Relaxed structures from a DFT study of an ordered monolayer of the amine C18H39N (R-NH2 → RNH2*, R = octadecyl) on bare Ag(111)

They can include metastable forms, forms that only their symmetry keeps from distorting, and reference structures, such as a clean host or a free molecule. Many lattices were held, and may come from another functional. Learned potentials proposed many of the starting structures, and made any amorphous part.

A slab (20 Ag, 36 C, 78 H and 2 N atoms), relaxed in rev-vdW-DF2 with the first 10 atoms held:
136
Lattice="-7.2064 2.4964 0 0 -4.9927 0 0 0 54" pbc="T T F"
Ag -2.882 -3.328 1
Ag 0 -3.328 1
Ag -4.324 -0.832 1
Ag -1.441 -0.832 1
Ag -5.765 1.664 1
Ag -1.441 -4.161 3.354
Ag -5.765 -1.664 3.354
Ag -2.883 -1.664 3.354
Ag 0 -1.664 3.354
Ag -4.324 0.832 3.354
Ag -4.354 -2.538 5.735
Ag -1.456 -2.536 5.684
Ag -5.771 -0.014 5.736
Ag -2.898 -0.038 5.681
Ag -7.198 2.444 5.722
Ag -0.018 -3.379 8.026
Ag -1.473 -0.866 8.038
Ag -2.9 -3.387 8.051
Ag -4.323 -0.884 8.08
Ag -5.786 1.626 8.256
H -1.448 -3.373 10.469
H -2.058 -1.866 10.468
N -5.843 1.239 10.689
H -5.043 0.608 10.812
H -6.718 0.692 10.809
N -1.46 -2.501 11.018
H -4.938 -2.013 11.447
H -6.704 -2.03 11.483
C -5.811 -2.656 11.667
H -2.971 -3.294 12.34
C -2.022 -2.719 12.353
H -3.146 -0.896 12.713
H -1.302 -3.333 12.923
H -1.391 -0.724 12.854
C -2.233 -1.4 13.089
C -5.788 1.885 13.136
H -6.6 1.152 13.297
H -4.845 1.341 13.339
H -6.868 -1.393 13.887
H -5.119 -1.221 13.976
C -5.94 -1.947 14.125
C -2.318 -1.615 14.597
H -3.115 -2.348 14.824
H -1.375 -2.092 14.932
H -3.508 0.115 15.145
H -1.761 0.391 15.196
C -2.545 -0.355 15.427
C -5.987 -2.374 15.595
H -6.779 1.858 15.733
H -5.038 -2.877 15.866
H -7.203 -0.73 16.301
H -5.466 -0.423 16.383
C -6.233 -1.204 16.553
C -2.538 -0.665 16.922
H -3.3 -1.44 17.135
H -1.565 -1.125 17.188
H -2.022 -3.678 17.635
H -3.76 0.998 17.573
C -2.785 0.537 17.828
C -6.237 -1.596 18.032
H -6.999 -2.38 18.205
H -5.264 -2.058 18.291
H -0.27 -2.454 18.72
H -5.742 0.371 18.794
C -6.499 -0.417 18.973
C -2.774 0.158 19.308
H -3.528 -0.633 19.487
H -1.795 -0.299 19.557
H -4.017 -3.208 20.005
H -2.284 -2.87 20.073
C -3.036 -3.663 20.249
C -6.492 -0.801 20.454
H -0.037 -4.09 20.633
H -5.512 -1.255 20.707
H -0.531 -1.668 21.148
H -6.005 1.165 21.222
C -6.758 0.373 21.398
C -3.02 0.928 21.723
H -3.769 0.131 21.894
H -2.038 0.475 21.966
H -4.272 -2.451 22.432
H -2.541 -2.105 22.507
C -3.29 -2.903 22.675
C -6.747 -0.021 22.876
H -0.29 -3.314 23.05
H -5.766 -0.473 23.125
H -0.791 -0.894 23.581
H -6.265 1.939 23.663
C -7.018 1.145 23.829
C -3.275 -3.316 24.146
H -4.022 0.877 24.31
H -2.292 -3.769 24.387
H -4.53 -1.709 24.866
H -2.8 -1.361 24.946
C -3.548 -2.161 25.107
C -7.012 0.738 25.304
H -0.556 -2.555 25.469
H -6.032 0.283 25.551
H -1.056 -0.143 26.022
H -6.531 -2.299 26.1
C -0.075 -0.599 26.264
C -3.532 -2.586 26.574
H -4.281 -3.387 26.732
H -2.551 -3.043 26.811
H -4.787 -0.986 27.314
H -3.057 -0.637 27.389
C -3.803 -1.439 27.547
C -0.061 -1.015 27.736
H -0.81 -1.813 27.9
H -6.285 1.027 27.977
H -1.315 -4.402 28.468
H -6.791 -1.556 28.536
C -0.33 -4.854 28.702
C -3.78 -1.879 29.01
H -4.522 -2.687 29.159
H -2.795 -2.332 29.238
H -5.043 -0.299 29.778
H -3.316 0.06 29.856
C -4.056 -0.75 30.001
C -0.303 -0.28 30.173
H -1.043 -1.087 30.339
H -6.522 1.772 30.408
H -1.576 -3.695 30.919
H -7.062 -0.812 30.953
C -0.579 -4.122 31.141
C -4.03 -1.213 31.458
H -4.747 -2.044 31.583
H -3.034 -1.641 31.684
H -5.361 0.307 32.279
H -3.637 0.733 32.366
C -4.352 -0.101 32.455
C -0.516 -4.539 32.61
H -1.244 -0.344 32.829
H -6.722 -2.426 32.871
H -0.734 -3.693 33.281
H -4.317 -0.464 33.494

A slab (20 Ag, 36 C, 78 H and 2 N atoms), relaxed in rev-vdW-DF2 with the first 10 atoms held:
136
Lattice="-7.2064 2.4964 0 0 -4.9927 0 0 0 54" pbc="T T F"
Ag -2.882 -3.328 1
Ag 0 -3.328 1
Ag -4.324 -0.832 1
Ag -1.441 -0.832 1
Ag -5.765 1.664 1
Ag -1.441 -4.161 3.354
Ag -5.765 -1.664 3.354
Ag -2.883 -1.664 3.354
Ag 0 -1.664 3.354
Ag -4.324 0.832 3.354
Ag -4.356 -2.538 5.711
Ag -1.445 -2.529 5.684
Ag -5.778 -0.012 5.739
Ag -2.891 -0.046 5.678
Ag -7.198 2.454 5.743
Ag -2.897 -3.388 7.987
Ag -4.329 -0.885 8.048
Ag -0.028 -3.372 8.076
Ag -1.466 -0.878 8.084
Ag -5.787 1.631 8.253
H -1.864 -3.719 10.486
H -2.169 -2.123 10.562
N -5.369 1.319 10.673
H -4.334 1.304 10.734
H -5.724 0.365 10.802
N -2.346 -3.01 11.056
H -5.391 -1.788 11.549
H -6.963 2.383 11.534
C -5.882 -2.767 11.708
C -1.8 -2.971 12.416
H -0.691 -3.041 12.437
H -1.631 -0.854 12.79
H -3.28 -1.487 12.937
H -2.182 -3.853 12.961
C -2.22 -1.712 13.163
C -5.638 1.755 13.151
H -6.241 0.846 13.343
H -4.578 1.451 13.25
H -5.328 -1.281 14.018
H -7.008 -1.822 14.05
C -5.967 -2.168 14.196
C -2.031 -1.881 14.668
H -0.987 -2.192 14.873
H -2.666 -2.722 15.008
H -3.359 -0.269 15.246
H -1.642 0.162 15.28
C -2.353 -0.652 15.513
C -5.801 -2.62 15.65
H -4.777 -3.015 15.803
H -6.486 1.529 15.857
H -7.066 -1.055 16.441
H -5.343 -0.669 16.466
C -6.066 -1.488 16.646
C -2.303 -0.969 17.005
H -3.038 -1.766 17.23
H -1.311 -1.4 17.25
H -1.818 -3.977 17.722
H -3.551 0.67 17.671
C -2.566 0.225 17.917
C -5.999 -1.904 18.117
H -5.007 -2.349 18.331
H -6.737 2.287 18.308
H -0.026 -2.778 18.846
H -5.5 0.055 18.894
C -6.25 -0.739 19.078
C -2.535 -0.158 19.395
H -3.289 -0.946 19.584
H -1.554 -0.621 19.629
H -3.756 -3.518 20.115
H -2.019 -3.194 20.166
C -2.776 -3.982 20.346
C -6.219 -1.135 20.554
H -6.973 -1.923 20.741
H -5.238 -1.596 20.789
H -0.235 -1.995 21.269
H -5.705 0.824 21.322
C -6.462 0.038 21.505
C -2.745 0.596 21.815
H -3.502 -0.192 21.989
H -1.766 0.128 22.041
H -3.963 -2.77 22.554
H -2.226 -2.452 22.612
C -2.985 -3.24 22.782
C -6.437 -0.36 22.982
H -7.193 -1.148 23.162
H -5.458 -0.824 23.218
H -0.455 -1.223 23.704
H -5.925 1.594 23.765
C -6.684 0.807 23.939
C -2.958 -3.666 24.248
H -3.712 0.533 24.413
H -1.978 -4.131 24.476
H -4.191 -2.054 24.995
H -2.456 -1.723 25.058
C -3.209 -2.517 25.222
C -6.663 0.395 25.411
H -0.209 -2.895 25.581
H -5.683 -0.066 25.647
H -0.694 -0.484 26.147
H -6.166 -2.648 26.214
C -6.919 1.55 26.379
C -3.183 -2.952 26.686
H -3.931 1.24 26.844
H -2.2 -3.411 26.912
H -4.431 -1.356 27.445
H -2.7 -1.01 27.512
C -3.446 -1.812 27.668
C -6.896 1.124 27.846
H -0.435 -2.175 28.007
H -5.912 0.67 28.079
H -0.945 0.223 28.596
H -6.422 -1.92 28.663
C -7.165 2.268 28.823
C -3.415 -2.261 29.128
H -4.152 -3.073 29.277
H -2.426 -2.711 29.349
H -4.684 -0.694 29.912
H -2.958 -0.323 29.98
C -3.692 -1.139 30.126
C -7.135 1.834 30.289
H -0.663 -1.476 30.446
H -6.145 1.394 30.518
H -1.214 -4.096 31.05
H -6.703 -1.2 31.091
C -0.215 -4.518 31.269
C -3.652 -1.607 31.581
H -4.366 -2.441 31.71
H -2.653 -2.032 31.796
H -4.978 -0.092 32.419
H -3.253 0.335 32.494
C -3.967 -0.5 32.585
C -0.149 0.041 32.733
H -0.869 -0.767 32.941
H -6.351 2.161 32.991
H -0.377 -4.117 33.415
H -3.924 -0.867 33.623

A slab (20 Ag, 36 C, 78 H and 2 N atoms), relaxed in rev-vdW-DF2 with the first 10 atoms held:
136
Lattice="-7.2064 2.4964 0 0 -4.9927 0 0 0 54" pbc="T T F"
Ag -2.882 -3.328 1
Ag 0 -3.328 1
Ag -4.324 -0.832 1
Ag -1.441 -0.832 1
Ag -5.765 1.664 1
Ag -1.441 -4.161 3.354
Ag -5.765 -1.664 3.354
Ag -2.883 -1.664 3.354
Ag 0 -1.664 3.354
Ag -4.324 0.832 3.354
Ag -4.324 -2.529 5.68
Ag -1.451 -2.511 5.735
Ag -5.766 -0.034 5.685
Ag -2.867 -0.038 5.735
Ag -0.023 -0.049 5.721
Ag -0.005 -3.373 8.027
Ag -5.758 1.636 8.036
Ag -2.911 -3.379 8.079
Ag -4.331 -0.891 8.054
Ag -1.444 -0.865 8.247
H -5.163 0.667 10.444
H -5.77 -0.841 10.501
N -1.404 -1.225 10.685
H -2.192 -1.871 10.81
H -0.517 -1.75 10.812
N -5.768 0.054 11.012
H -0.602 -4.445 11.439
H -2.368 0.494 11.412
C -1.469 -0.109 11.641
H -4.28 -0.676 12.396
C -5.231 -0.104 12.365
H -4.12 -3.254 12.654
H -5.876 1.908 12.773
H -5.96 -0.693 12.948
C -5.033 1.247 13.045
C -1.469 -0.521 13.122
H -0.632 -1.221 13.302
H -2.392 -1.091 13.348
H -0.444 -3.743 13.811
H -2.197 -3.622 13.894
C -1.355 -4.317 14.07
C -4.96 1.094 14.562
H -4.15 0.39 14.827
H -5.896 0.61 14.906
H -3.83 -2.106 15.034
H -5.583 -1.891 15.084
C -4.773 -2.6 15.34
C -1.298 0.315 15.557
H -0.477 -0.407 15.732
H -2.228 -0.212 15.849
H -0.153 -2.95 16.176
H -1.9 -2.714 16.241
C -1.101 -3.451 16.453
C -4.764 -2.85 16.846
H -3.968 -3.579 17.088
H -5.715 1.65 17.131
H -3.621 -1.107 17.43
H -5.371 -0.868 17.475
C -4.575 -1.602 17.701
C -1.083 -3.762 17.951
H -0.292 -4.504 18.166
H -2.037 -4.249 18.237
H -7.116 0.454 18.55
H -1.654 -1.774 18.601
C -0.87 -2.523 18.825
C -4.576 -1.92 19.194
H -3.793 -2.672 19.407
H -5.536 -2.406 19.462
H -3.401 -0.217 19.823
H -5.145 0.053 19.882
C -4.362 -0.701 20.087
C -0.868 -2.827 20.324
H -0.091 -3.585 20.544
H -1.832 -3.299 20.602
H -6.88 1.369 20.938
H -1.415 -0.839 20.993
C -0.64 -1.599 21.208
C -4.36 -1.047 21.574
H -3.591 -1.819 21.771
H -5.328 -1.517 21.841
H -3.147 0.624 22.213
H -4.886 0.927 22.287
C -4.116 0.156 22.48
C -0.641 -1.924 22.702
H -7.08 -0.198 22.91
H -1.61 -2.39 22.972
H -6.637 2.25 23.343
H -1.169 0.057 23.408
C -0.4 -0.714 23.607
C -4.112 -0.199 23.965
H -3.346 -0.975 24.156
H -5.082 -0.664 24.231
H -2.887 -3.532 24.618
H -4.624 -3.215 24.682
C -3.861 0.999 24.877
C -0.401 -1.067 25.095
H -6.844 0.652 25.288
H -1.373 -1.531 25.357
H -0.91 -4.083 25.82
H -6.38 -1.909 25.761
C -0.15 -4.865 26.014
C -3.87 0.638 26.361
H -3.107 -0.141 26.554
H -4.844 0.174 26.616
H -2.648 -2.701 27.034
H -4.385 -2.383 27.094
C -3.623 -3.164 27.285
C -0.164 -0.236 27.499
H -6.619 1.471 27.691
H -1.144 -0.688 27.755
H -0.652 -3.25 28.227
H -6.127 -1.096 28.173
C -7.109 -1.544 28.424
C -3.637 -3.544 28.764
H -2.881 0.66 28.944
H -4.614 0.989 29.011
H -2.4 -1.914 29.468
H -4.133 -1.582 29.538
C -3.379 -2.373 29.711
C -7.131 -1.906 29.909
H -6.383 -2.698 30.108
H -0.907 0.145 30.161
H -0.395 -2.414 30.606
H -5.877 -0.285 30.586
C -6.868 -0.714 30.828
C -3.393 -2.784 31.183
H -2.668 -3.605 31.332
H -4.384 -3.211 31.43
H -2.069 -1.225 31.937
H -3.797 -0.813 32.029
C -3.072 -1.636 32.138
C -6.923 -1.066 32.314
H -0.711 -3.945 32.596
H -6.185 -1.845 32.567
H -6.713 -0.188 32.947
H -3.092 -1.964 33.189

A slab (12 Ag, 18 C, 39 H and 1 N atoms), relaxed in rev-vdW-DF2 with the first 6 atoms held:
70
Lattice="-4.3238 2.4964 0 0 -4.9927 0 0 0 54" pbc="T T F"
Ag 0 -3.328 1
Ag -1.441 -0.832 1
Ag -2.882 1.664 1
Ag -2.883 -1.664 3.354
Ag 0 -1.664 3.354
Ag -1.441 0.832 3.354
Ag -0.008 -4.984 5.732
Ag -1.436 -2.466 5.736
Ag -2.866 0.005 5.733
Ag -2.881 -3.311 8.056
Ag -4.32 -0.809 8.074
Ag -1.452 -0.796 8.152
H -0.213 -1.378 10.566
N -1.152 -0.969 10.626
H -2.237 -2.736 10.697
H -1.07 -0.039 11.048
C -2.084 -1.843 11.338
H -3.067 -1.334 11.371
H -0.659 -2.763 12.673
C -1.653 -2.276 12.738
H -2.801 0.884 12.72
C -2.646 -3.237 13.387
H -1.513 -1.387 13.382
H -3.636 -2.745 13.464
H -1.224 -4.223 14.683
H -3.379 -0.555 14.743
C -2.21 1.267 14.767
H -2.05 -2.856 15.433
C -3.203 0.306 15.417
H -4.185 0.809 15.523
H -1.76 -0.704 16.672
H -3.917 -2.018 16.753
C -2.742 -0.203 16.782
C -3.728 -1.167 17.435
H -2.565 0.656 17.456
H -0.382 -3.158 17.562
H -2.273 -2.2 18.659
C -3.251 -1.696 18.787
H -0.103 -1.014 18.757
C -4.234 2.33 19.442
H -3.062 -0.846 19.469
H -0.887 0.338 19.576
H -2.773 1.293 20.655
H -0.601 -2.518 20.757
C -3.751 1.795 20.789
C -0.408 -1.671 21.444
H -3.558 -2.349 21.473
H -1.386 -1.167 21.578
H -3.271 -0.21 22.658
H -1.096 -4.026 22.762
C -4.25 0.291 22.791
C -0.906 -3.176 23.445
H -4.061 1.138 23.477
H -1.885 -2.675 23.575
H -3.771 -1.711 24.666
C -0.426 -3.705 24.795
H -1.591 -0.534 24.781
H -0.236 -2.853 25.475
C -1.41 0.326 25.455
H -2.39 0.829 25.566
H -4.299 1.797 26.718
H -2.127 -1.999 26.808
C -0.953 -0.187 26.821
H -0.772 -4.321 27.495
C -1.957 -1.133 27.474
H -2.933 -0.62 27.553
H -0.556 -2.15 28.804
C -1.522 -1.619 28.855
H -2.261 -2.307 29.295
H -1.396 -0.772 29.55

A slab (12 Ag, 18 C, 39 H and 1 N atoms), relaxed in rev-vdW-DF2 with the first 6 atoms held:
70
Lattice="-4.3238 2.4964 0 0 -4.9927 0 0 0 54" pbc="T T F"
Ag 0 -3.328 1
Ag -1.441 -0.832 1
Ag -2.882 1.664 1
Ag -2.883 -1.664 3.354
Ag 0 -1.664 3.354
Ag -1.441 0.832 3.354
Ag -1.426 -2.473 5.734
Ag -2.856 -0.003 5.73
Ag -0.002 0.001 5.731
Ag -2.864 -3.318 8.052
Ag -4.3 -0.819 8.069
Ag -1.398 -0.824 8.164
N -1.725 -0.639 10.647
H -2.559 -0.044 10.572
H -2.699 -2.469 10.729
H -0.976 -0.088 11.077
H -1.07 -2.47 11.407
C -2.007 -1.881 11.367
H -3.523 -1.106 12.69
C -2.604 -1.72 12.765
H -3.611 1.359 12.76
C -2.938 -3.056 13.425
H -1.909 -1.145 13.408
H -2.016 -3.663 13.516
H -0.191 -4.804 14.703
C -3.59 -2.91 14.8
H -0.256 -2.337 14.795
H -2.923 -2.326 15.463
C -3.926 0.751 15.466
H -3.001 0.153 15.583
H -1.204 -0.986 16.706
H -1.282 -3.507 16.812
C -0.283 -1.589 16.825
C -0.633 -2.919 17.49
H -3.952 1.494 17.499
H -4.034 -1.024 17.616
H -2.249 -2.165 18.717
C -1.324 -2.762 18.843
H -2.313 0.308 18.827
H -0.678 -2.17 19.521
C -1.669 0.899 19.506
H -0.743 0.304 19.634
H -3.287 1.649 20.732
H -3.347 -0.873 20.836
C -2.362 1.053 20.859
H -1.718 -3.349 21.539
C -2.707 -0.281 21.518
H -1.78 -0.875 21.65
H -0.007 -2.029 22.738
H -0.072 -4.551 22.84
C -3.407 -0.13 22.868
C -3.756 -1.464 23.524
H -2.766 0.458 23.552
H -2.831 -2.06 23.655
H -1.061 -3.224 24.745
C -0.13 -3.811 24.875
H -1.102 -0.752 24.867
C -0.459 -0.152 25.541
H -3.816 -0.715 25.552
H -3.85 1.759 25.661
H -2.085 0.556 26.787
H -2.079 -1.96 26.908
C -1.141 -0.013 26.902
H -0.504 -4.397 27.571
C -1.434 -1.354 27.571
H -0.489 -1.92 27.668
C -2.09 -1.216 28.943
H -3.053 -0.681 28.872
H -2.285 -2.197 29.403
H -1.447 -0.644 29.632

A slab (12 Ag, 18 C, 39 H and 1 N atoms), relaxed in rev-vdW-DF2 with the first 6 atoms held:
70
Lattice="-4.3238 2.4964 0 0 -4.9927 0 0 0 54" pbc="T T F"
Ag 0 -3.328 1
Ag -1.441 -0.832 1
Ag -2.882 1.664 1
Ag -2.883 -1.664 3.354
Ag 0 -1.664 3.354
Ag -1.441 0.832 3.354
Ag -1.438 -2.488 5.732
Ag -2.866 -0.016 5.728
Ag -0.012 -0.015 5.729
Ag -4.316 -0.846 8.06
Ag -2.88 1.652 8.059
Ag -1.427 -0.863 8.15
N -1.557 -0.528 10.605
H -2.458 -0.037 10.63
H -0.816 0.16 10.766
H -2.242 -2.406 11.177
H -0.514 -2.129 11.435
C -1.512 -1.657 11.537
H -0.633 -4.472 13.001
C -1.795 -1.307 13.001
H -2.796 -0.838 13.063
H -1.86 -2.244 13.59
C -0.765 -0.375 13.638
H -4.101 1.618 13.665
H -4.316 -0.599 15.023
C -1.16 0.078 15.045
H -2.15 0.572 14.997
C -0.159 -3.961 15.693
H -1.301 -0.808 15.694
H -3.498 -1.966 15.785
H -1.593 -2.96 16.963
H -3.764 0.863 17.022
C -0.607 -3.455 17.064
H -0.773 -4.315 17.74
C -3.944 0.013 17.709
H -2.962 -0.486 17.831
H -1.07 -1.448 18.936
H -3.24 -2.629 19.014
C -0.09 -1.949 19.061
H -0.274 -2.796 19.75
C -3.429 1.521 19.706
H -2.45 1.019 19.838
H -0.561 0.068 20.919
H -2.735 -1.106 20.996
C -3.904 2.067 21.051
C -2.922 -1.947 21.692
H -4.089 1.225 21.746
H -1.942 -2.445 21.828
H -0.058 -3.397 22.9
C -3.401 -1.397 23.035
H -2.24 0.429 22.99
H -3.586 -2.238 23.73
C -2.421 -0.418 23.678
H -1.438 -0.915 23.804
H -3.872 0.617 24.908
H -1.729 -3.055 25.009
C -2.893 0.114 25.031
H -3.079 -0.738 25.713
C -1.904 1.077 25.683
H -0.922 -4.417 25.786
H -3.333 -2.898 26.957
H -1.185 -1.587 27.03
C -2.352 -3.405 27.053
C -1.349 -2.452 27.699
H -2.524 0.727 27.728
H -0.371 -2.96 27.778
H -2.75 -1.432 29.028
C -1.784 -1.962 29.079
H -1.046 -1.271 29.517
H -1.908 -2.806 29.777

A slab (28 Ag, 36 C, 78 H and 2 N atoms), relaxed in rev-vdW-DF2 with the first 14 atoms held:
144
Lattice="-10.089 -2.4964 0 0 -4.9927 0 0 0 54" pbc="T T F"
Ag -7.206 -5.825 1
Ag -4.324 -5.825 1
Ag -8.648 -3.328 1
Ag -5.765 -3.328 1
Ag -2.882 -3.328 1
Ag 0 -3.328 1
Ag -1.441 -0.832 1
Ag -8.648 -6.657 3.354
Ag -7.206 -4.161 3.354
Ag -4.324 -4.161 3.354
Ag -1.441 -4.161 3.354
Ag -5.765 -1.664 3.354
Ag -2.883 -1.664 3.354
Ag 0 -1.664 3.354
Ag -8.662 -5.007 5.716
Ag -5.76 -5.001 5.732
Ag -2.913 -5.008 5.71
Ag -0.005 -4.989 5.716
Ag -7.209 -2.503 5.698
Ag -4.339 -2.485 5.734
Ag -1.437 -2.514 5.709
Ag -2.902 -3.347 8.046
Ag -1.469 -0.836 8.032
Ag -10.082 -5.857 8.117
Ag -7.208 -5.844 8.08
Ag -8.638 -3.342 8.055
Ag -5.795 -3.347 8.098
Ag -4.351 -5.849 8.199
H -0.627 -2.029 10.369
N -0.19 -2.95 10.504
H -3.296 -5.107 10.651
N -4.093 -5.741 10.776
H -0.924 -3.593 10.817
H -3.189 -2.624 10.797
H -8.254 -2.273 10.919
H -8.354 -4.8 10.982
H -4.847 -5.216 11.228
C -9.165 -5.383 11.458
C -3.713 -1.958 11.514
C -8.659 -6.77 11.824
H -4.642 -2.486 11.796
H -9.513 -2.396 12.17
H -9.455 -4.849 12.386
H -1.923 -1.166 12.42
H -6.732 -6.12 12.557
H -6.657 -3.631 12.63
H -1.909 -3.691 12.652
C -2.822 -1.733 12.74
C -7.604 -6.696 12.927
C -2.38 -3.035 13.41
C -7.131 -3.056 13.451
H -3.343 -1.086 13.473
H -8.01 -6.112 13.776
H -8.008 -3.651 13.77
H -3.268 -3.59 13.766
H -0.558 -2.199 14.23
H -0.351 -4.709 14.295
H -5.282 -2.325 14.31
H -5.199 -4.847 14.394
C -6.161 -2.922 14.624
C -1.398 -2.838 14.567
C -0.842 -4.152 15.117
C -5.687 -4.255 15.195
H -6.646 -2.335 15.428
H -1.892 -2.274 15.383
H -6.564 -4.853 15.513
H -1.679 -4.792 15.456
H -9.094 -5.828 15.922
H -8.893 -3.35 15.991
H -3.858 -3.485 16.056
H -3.741 -1.014 16.132
C -9.935 -6.464 16.263
C -4.726 -4.096 16.371
C -9.386 -2.789 16.81
C -4.224 -5.421 16.94
H -0.33 -3.405 17.086
H -0.14 -0.929 17.144
H -5.222 -3.516 17.174
H -5.087 -6.031 17.274
H -7.547 -1.987 17.629
H -7.386 -4.506 17.731
H -2.384 -4.634 17.762
H -2.247 -2.16 17.856
C -8.401 -2.608 17.966
C -3.242 -5.247 18.098
C -7.878 -3.926 18.536
C -2.727 -1.575 18.666
H -8.888 -7.022 18.775
H -3.727 -4.665 18.906
H -8.734 -4.545 18.87
H -3.584 -2.189 19.008
H -6.045 -3.122 19.366
H -5.885 -5.64 19.469
H -0.881 -0.784 19.472
H -0.74 -3.301 19.578
C -6.901 -3.743 19.698
C -1.738 -1.396 19.817
C -6.379 -5.06 20.272
C -1.22 -2.715 20.387
H -7.393 -3.163 20.504
H -7.234 -5.678 20.606
H -2.218 -0.81 20.625
H -2.077 -3.328 20.73
H -4.549 -4.249 21.101
H -9.462 -4.421 21.19
H -4.387 -1.775 21.209
H -9.333 -6.941 21.316
C -5.404 -4.871 21.435
C -0.232 -2.531 21.537
C -4.879 -6.185 22.012
C -9.809 -6.344 22.119
H -5.897 -4.289 22.238
H -0.711 -1.939 22.341
H -5.733 -1.81 22.35
H -0.579 -4.453 22.47
H -3.046 -5.373 22.83
H -7.947 -5.572 22.901
H -2.881 -2.895 22.946
H -7.88 -3.1 23.093
C -3.899 -1 23.17
C -8.817 -6.151 23.265
C -3.374 -2.312 23.748
C -8.33 -2.467 23.883
H -9.284 -5.526 24.05
H -4.388 -5.409 23.974
H -4.226 -2.93 24.089
H -9.199 -3.039 24.266
H -1.369 -4.001 24.648
H -6.466 -1.672 24.629
H -1.55 -1.484 24.571
H -6.338 -4.206 24.821
C -2.394 -2.119 24.906
C -7.317 -2.265 25.011
C -1.845 -3.43 25.467
C -6.804 -3.578 25.599
H -2.892 -1.552 25.717
H -7.778 -6.648 25.808
H -2.685 -4.054 25.822
H -7.626 -4.163 26.043
H -10.084 -5.093 26.268
H -6.053 -3.405 26.386
C -0.842 -3.221 26.6
H -0.432 -4.177 26.963
H -1.312 -2.709 27.456

A slab (28 Ag, 36 C, 78 H and 2 N atoms), relaxed in rev-vdW-DF2 with the first 14 atoms held:
144
Lattice="-10.089 -2.4964 0 0 -4.9927 0 0 0 54" pbc="T T F"
Ag -7.206 -5.825 1
Ag -4.324 -5.825 1
Ag -8.648 -3.328 1
Ag -5.765 -3.328 1
Ag -2.882 -3.328 1
Ag 0 -3.328 1
Ag -1.441 -0.832 1
Ag -8.648 -6.657 3.354
Ag -7.206 -4.161 3.354
Ag -4.324 -4.161 3.354
Ag -1.441 -4.161 3.354
Ag -5.765 -1.664 3.354
Ag -2.883 -1.664 3.354
Ag 0 -1.664 3.354
Ag -8.639 -5.012 5.723
Ag -5.786 -5.006 5.741
Ag -2.893 -4.986 5.709
Ag -0.013 -4.995 5.694
Ag -7.212 -2.486 5.734
Ag -4.326 -2.494 5.707
Ag -1.452 -2.493 5.705
Ag -8.69 -3.342 8.033
Ag -4.307 -5.827 8.097
Ag -5.753 -3.324 8.063
Ag -2.896 -3.328 8.112
Ag -0.034 -3.343 8.052
Ag -1.458 -0.834 8.092
Ag -7.209 -5.803 8.185
H -7.82 -2.177 10.417
N -7.468 -6.212 10.537
H -1.024 -2.636 10.485
H -5.389 -4.374 10.815
H -8.273 -5.676 10.903
H -5.522 -1.849 10.965
H -10.011 -3.139 11.129
N -0.442 -2.653 11.334
C -6.306 -6.229 11.446
C -5.745 -4.846 11.752
C -0.328 -1.309 11.914
H -0.898 -3.295 11.992
H -6.55 -4.197 12.15
H -1.308 -0.873 12.214
H -3.771 -5.513 12.331
H -6.563 -1.734 12.404
H -3.648 -3.017 12.478
C -4.61 -4.943 12.777
H -8.539 -4.332 12.797
H -8.797 -6.795 12.884
C -9.476 -3.838 13.113
C -4.092 -3.604 13.305
H -4.959 -5.545 13.639
H -4.945 -3.006 13.681
C -9.141 -2.468 13.695
H -9.903 -4.486 13.902
H -10.056 -6.988 14.104
H -2.194 -4.335 14.052
H -2.157 -1.815 14.281
C -3.071 -3.775 14.433
H -7.193 -3.086 14.392
H -7.245 -5.564 14.465
C -8.075 -2.543 14.787
C -2.603 -2.461 15.061
H -3.509 -4.416 15.223
C -7.626 -6.173 15.308
H -3.484 -1.905 15.439
H -8.446 -3.156 15.629
H -8.5 -5.621 15.703
H -0.726 -3.22 15.831
H -5.682 -1.832 15.99
H -0.693 -0.698 16.023
H -5.689 -4.31 16.079
C -1.601 -2.652 16.202
C -6.553 -6.27 16.39
C -1.122 -1.337 16.817
C -6.092 -4.913 16.916
H -2.053 -3.286 16.989
H -6.933 -1.887 17.232
H -1.993 -0.777 17.21
H -6.968 -4.35 17.293
H -9.314 -4.581 17.548
H -4.162 -5.568 17.637
H -9.269 -7.055 17.716
H -4.204 -3.043 17.752
C -0.093 -1.516 17.935
C -5.045 -5.019 18.021
C -9.694 -2.689 18.524
C -4.6 -3.668 18.575
H -0.523 -2.142 18.74
H -5.444 -5.64 18.846
H -0.471 -4.616 18.914
H -5.483 -3.125 18.965
H -2.668 -4.329 19.286
H -7.793 -3.43 19.25
H -7.73 -5.906 19.403
H -2.706 -1.81 19.426
C -8.658 -2.855 19.636
C -3.551 -3.786 19.678
C -8.166 -6.522 20.214
C -3.105 -2.44 20.244
H -9.086 -3.473 20.449
H -3.947 -4.416 20.498
H -9.031 -5.944 20.594
H -3.988 -1.898 20.636
H -1.179 -3.118 20.959
H -6.278 -2.281 20.958
H -6.191 -4.757 21.112
H -1.185 -0.603 21.096
C -7.141 -6.691 21.335
C -2.058 -2.566 21.349
C -6.641 -5.37 21.918
C -1.601 -1.222 21.913
H -7.582 -2.311 22.145
H -2.46 -3.193 22.168
H -7.503 -4.784 22.291
H -2.481 -0.666 22.29
H -9.77 -4.393 22.646
H -4.76 -6.131 22.665
H -9.797 -6.871 22.812
H -4.687 -3.618 22.869
C -5.628 -5.559 23.046
C -0.567 -1.355 23.031
C -0.125 -5.008 23.618
C -5.135 -4.25 23.661
H -6.077 -6.189 23.837
H -0.977 -1.991 23.838
H -1.011 -4.464 23.998
H -6 -3.677 24.05
H -3.281 -5.072 24.405
H -8.3 -3.194 24.37
H -8.335 -5.668 24.496
H -3.114 -2.535 24.554
C -9.187 -2.644 24.743
C -4.118 -4.456 24.785
C -8.74 -6.292 25.314
C -3.572 -3.147 25.349
H -4.584 -5.047 25.595
H -9.608 -3.266 25.556
H -9.625 -5.749 25.696
H -4.373 -2.542 25.804
H -2.805 -3.322 26.122
H -6.797 -1.952 26.062
C -7.7 -6.424 26.424
H -7.387 -5.439 26.807
H -8.096 -2.013 27.273
